Computed values

formula & symmetry & system & functional & remark & result \\
\hline
Nb4VRu & P4/mmm & - & r²SCAN & - & density of states N(E) averaged over approximately E_F ± 0.2 eV 0.878 states/eV per atom \\
BaBiO3 & R3 & Ge substituting for Bi (site 2 of 2), 1 in 8 & GGA-PBEsol & - & calculated electronic gap between occupied and empty levels 0.172 eV \\
CdZn3S2Se2 & Cm & (010) surface, 9.9 Å film & HSE06 & - & mean nearest-neighbour (NN) spacing 2.364 Å; film thickness (nucleus to nucleus) 8.460 Å; minimum distance between any two atoms 2.258 Å \\
In2Ga3P4As & Cm & (010) surface, 8.0 Å film & r2SCAN+SOC & doubtful: it includes the strain energy of another functional's geometry & E_surf 0.72 J/m2 \\
Al7P2As5 & Imm2 & Sb_As center (site 3 of 3), 1 in 10 & GGA-PBEsol & doubtful: it relaxed to a cell whose proportions differ from the given one's by over 8% & ΔE_sub 0.84 eV \\
Ba3IrO7 & P4/mbm & - & SevenNet-0 (machine-learned potential) & - & isotropic shear modulus μ (Hill approximation) 22.43 GPa; VRH-averaged elastic modulus E 60.62 GPa; C11 74.78 GPa; C12 62.05 GPa; C13 57.10 GPa; C33 120.3 GPa \\
RuAsSe & P2_1/c & - & HSE06 & doubtful: it includes the strain energy of another functional's geometry & E_f -0.60 eV/atom \\
anticotunnite Li2S & - & - & HISS & - & calculated minimum direct band gap 5.697 eV \\
ordered Zr0.75Ti0.25N & I4/mmm & (100) surface, 9.0 Å film & GGA-PBEsol & - & density of states N(E) averaged over approximately E_F ± 0.2 eV 0.471 states/eV per atom \\
ordered Sn0.5Ge0.5O2 & I4_1md & - & HSE06 & - & calculated minimum direct band gap 3.150 eV \\
La2RuPd & Fm-3m & (110) surface, 10.1 Å film & r2SCAN+SOC & - & density of states N(E) averaged over approximately E_F ± 0.2 eV 0.603 states/eV per atom \\
BaSnCuSe3 & - & thin film exposing the (001) face, about 9 Å thick (on the ordered crystal's own axes) & r²SCAN & - & density of states N(E) averaged over approximately E_F ± 0.2 eV 0.565 states/eV per atom \\
CaZrV2O8 & I-4m2 & - & SevenNet-l3i5 (machine-learned potential) & - & cell volume per atom 13.2 Å^3/atom \\
CaHgSn & P6_3mc & - & HSE06 & - & calculated E_gap 0.00 eV \\
MnTiVS4 & Cm & (010) surface, 6.5 Å film & PBEsol+DMFT & - & calculated E_gap 0.00 eV \\
Ti2NbMo3 & Amm2 & (010) surface, 6.5 Å film & LDA & - & density of states N(E) averaged over approximately E_F ± 0.2 eV 1.405 states/eV per atom \\
CsMgBi & P4/nmm & (100) surface, 12.5 Å film & r²SCAN & - & electron affinity 2.40 eV \\
Ba2PbF6 & Immm & (100) surface, 4.3 Å film & GGA-PBEsol & - & ionization potential (IP) 6.11 eV \\
IrRhNi2Al4 & R-3m & - & MACE-MPA-0 (machine-learned potential) & - & incompressibility 190 GPa \\
LaCN2F & - & (110) film, about 13 Å thick (on the ordered crystal's own axes), with H for the outermost F & GGA-PBEsol & - & calculated E_gap 2.64 eV \\
Mg3Cd5S8 & R3m & neutral Mg vacancy (site 2 of 3), 48-atom cell & r2SCAN+rVV10 & doubtful: the moment doesn't fit the electron count, so bands are partly filled on this k-mesh & calculated width of the largest electronic gap close to E_F 1.883 eV; calculated electronic gap between occupied and empty levels 0.000 eV \\
V3Te2 & I4/mmm & nanosheet, 3 layers & r2SCAN+rVV10 & - & density of states N(E) averaged over approximately E_F ± 0.2 eV 0.704 states/eV per atom \\
W2CrS4Se2 & P3m1 & neutral Se_W center (site 2 of 2), 36-atom cell & r2SCAN+rVV10 & doubtful: the cells may be in different spin or electronic states, so their differences needn't come from the stated change & calculated electronic gap between occupied and empty levels 0.000 eV \\
SrAg2Te2 & P-3m1 & (10-11) surface, 14.2 Å film & r²SCAN & - & ionization potential (IP) 4.53 eV \\